Simulation summary

Within MS-B86bl, a (100)-oriented monoclinic Na₅H₄F surface (No. 12) (film 9.7 angstroms in thickness) (remark: doubtful: it includes the strain energy of another functional's geometry) is found to have a surface energy of 0.68 J/m².
tetragonal LaPdNiSb₂ (No. 129) was studied in GGA-PBEsol, where its bulk modulus equals 110 GPa.
A neutral P-on-As antisite defect (site 1 of 3) in orthorhombic ordered GaP₀.₁₂₅As₀.₈₇₅ (No. 42) (vs. pure elements, 32 atoms/cell) was studied in r²SCAN, where its defect formation energy equals -0.09 eV.
Si substituting for Sb in Zn2Sn2P3Sb (C2) (1 in 4) was studied in HSE, where its calculated gap between filled and empty levels equals 0.000 eV.
A neutral missing Si atom (site 1 of 4) in trigonal PbSi₂C₃ (No. 156) (vs. pure elements, 36 atoms/cell) was studied in HSE (remark: doubtful: it includes the strain energy of another functional's geometry), where its defect formation energy equals 3.39 eV.
Within EAM (force field), orthorhombic Co₃Ag (No. 59) is found to have a bulk modulus of 159 GPa.
Ga substituting for Zn (site 1 of 2) in Sr2Zn2As3 (C2/m) (1 in 12) was studied in GGA-PBEsol, where its substitution energy equals 0.38 eV.
Within r²SCAN, a (101̄0)-oriented D019 Ti₃In surface (film 5.1 angstroms in thickness) is found to have a mean distance to the nearest neighbour of 2.714 Å, a distance between the film's outermost nuclei of 3.635 Å and a shortest distance between two atoms of 2.637 Å.
A neutral Ta-on-Mo antisite defect in triclinic Ta₂Mo₂C₃ (No. 2) (supercell size: 28 atoms) was studied in GGA-PBEsol, where its density of states within about 0.4 eV of the Fermi level equals 0.381 states/eV per atom.
Within r²SCAN, a Cu-on-Zn substitution in tetragonal BaCaZn (No. 129) (1 in every 8 substituted) is found to have a lattice constant a of 3.891 Å, a lattice constant c of 14.22 Å, a mean distance from the doped site to its 12 nearest neighbours of 3.486 Å and a change in volume per atom of -0.860 %.
Within HSEsol, the (10-11) surface of IrPt2Sn4 (R-3m) (10.9 Å film) is found to have a calculated band gap of 0.00 eV.
Within vdW-DF2, a neutral Zn-on-Zr antisite in Zr2Zn3 (P4/mbm) (30-atom cell) is found to have a density of states within about 0.4 eV of the Fermi level of 0.623 states/eV per atom.
Within HSE06@PBE, the (11-20) surface of Li2HCl (R-3m) (15.0 Å film) is found to have an ionization potential of 6.24 eV.
The (101) surface of Sc4Co (I4/m) (11.9 Å film) was studied in GGA-PBEsol, where its mean distance to the nearest neighbour equals 2.521 Å, its distance between the film's outermost nuclei equals 11.15 Å and its shortest distance between two atoms equals 2.329 Å.
cubic Ni₃AgAl₄ (No. 229) was studied in EAM (force field), where its energy of mixing from NiAl and AgAl in the Pm-3m structure equals 55.30 meV/atom.
A film, in (110) orientation, of ordered Zr₀.₅Ti₀.₅Pd (thickness ≈ 13 Å, indices referred to the ordered cell, Pt substituted for the outermost Pd) was studied in HSE, where its density of states within about 0.2 eV of the Fermi level equals 0.674 states/eV per atom.
When CsH (Fm-3m) is measured, the band gap is 4.4 eV (at zero pressure). Within HSE, a (110)-oriented B2 cesium hydride surface (film 10.5 angstroms in thickness) (remark: doubtful: the cell, or its vacuum, may be too small for this result) is found to have a calculated band gap of 2.79 eV.
Within HISS, an Al-on-B substitution in cubic yttrium hexaboride (YB₆) (No. 221) (1 in every 24 substituted) is found to have a density of states within about 0.4 eV of the Fermi level of 0.117 states/eV per atom.
A neutral Si-on-Ge antisite defect (next to 1 Si and 3 Sn) in rhombohedral SnGe₄Si₉ (No. 160) (vs. pure elements, 42 atoms/cell) was studied in HSE (remark: doubtful: it includes the strain energy of another functional's geometry), where its defect formation energy equals 0.00 eV.
tetragonal U₂Co₂Al (No. 127) was studied in DFT-LDA, where its density of states within about 0.4 eV of the Fermi level equals 2.127 states/eV per atom.
Within r²SCAN, tetragonal SrPd₄Si₂ (No. 136) is found to have a lattice constant a of 7.954 Å and a lattice constant c of 3.755 Å.
Pt7ZnSi2 (I4/mmm) was studied in GGA-PBEsol, where its density of states within about 0.4 eV of the Fermi level equals 0.415 states/eV per atom.
An Y-on-Ca substitution in tetragonal Ca₂ScRh₇P₃ (No. 119) (1 in every 4 substituted) was studied in MS-B86bl (remark: doubtful: it includes the strain energy of another functional's geometry), where its substitution energy equals -1.35 eV.
Within PET-OMat-S (machine-learned potential), tetragonal SrScSb (No. 129) (remark: without LO-TO splitting) is found to have a top optical phonon of 211 cm⁻¹.